{"compound": "sinoite (disilicon dinitride oxide)", "system": "point defect Co_i", "method": "r²SCAN", "remark": "a lower state may be missing", "local moment on the Co atom (charge +1, in its PAW sphere) [μB]": 1.88, "local moment on the Co atom (charge 0, in its PAW sphere) [μB]": 1.25, "local moment on the Co atom (charge -2, in its PAW sphere) [μB]": 0.85}
{"compound": "c-indium oxide", "system": "point defect Co_i", "method": "r²SCAN", "remark": "a lower state may be missing", "local moment on the Co atom (charge +1, in its PAW sphere) [μB]": 1.99}
{"compound": "cubic strontium titanate", "system": "point defect Co_i", "method": "r²SCAN", "remark": "a lower state may be missing", "local moment on the Co atom (charge +2, in its PAW sphere) [μB]": 0.94}
{"compound": "cubic MgO (magnesium oxide)", "space_group": "Fm-3m", "system": "point defect Co_Mg", "method": "r²SCAN", "local moment on the Co atom (charge -1, in its PAW sphere) [μB]": 1.90}
{"compound": "tetragonal BaTiO3", "space_group": "P4mm", "system": "Co on Ti's site", "method": "r²SCAN", "remark": "the perfect host is probably unstable at 0 K", "local moment on the Co atom (charge +2, in its PAW sphere) [μB]": 1.65, "local moment on the Co atom (charge -1, in its PAW sphere) [μB]": 3.00, "local moment on the Co atom (charge -2, in its PAW sphere) [μB]": 2.65, "local moment on the Co atom (charge -3, in its PAW sphere) [μB]": 2.28}
{"compound": "beta-gallium oxide", "system": "point defect Co_i", "method": "r²SCAN", "remark": "a lower state may be missing", "local moment on the Co atom (charge +3, in its PAW sphere) [μB]": 2.99, "local moment on the Co atom (charge +2, in its PAW sphere) [μB]": 2.49, "local moment on the Co atom (charge +1, in its PAW sphere) [μB]": 1.90, "local moment on the Co atom (charge 0, in its PAW sphere) [μB]": 1.18}